Calculated properties

ZrO₂ (polar orthorhombic Pca2₁) doped with Gd on 6.25% of the cation sublattice and charge-balanced by vacancies on 1.56% of O sites, biaxially strained (-1%) (001) film, single Zr₃₀Gd₂O₆₃ SQS, coherent polarization reversal, O-crossing path through Pbcm (cation planes traversed); r2SCAN+rVV10 (remark: this method missed its lab check; real films switch at far lower fields); intrinsic coercive field from the path's steepest slope (forward) 16.2 MV/cm; intrinsic coercive field from the path's steepest slope (backward) 14.8 MV/cm
Hf₀.₅Zr₀.₅O₂ (polar orthorhombic Pca2₁) doped with La on 6.25% of the cation sublattice and charge-balanced by vacancies on 1.56% of O sites, 0 GPa, one Hf₁₅Zr₁₅La₂O₆₃ quasirandom supercell, spatially uniform +P to −P switching, cross-plane oxygen motion through Pbcm; r2SCAN (remark: the same calculation in r2SCAN+rVV10 missed its lab check; real films switch at far lower fields); intrinsic coercive field from the path's steepest slope (forward) 17.1 MV/cm; intrinsic coercive field from the path's steepest slope (backward) 16.6 MV/cm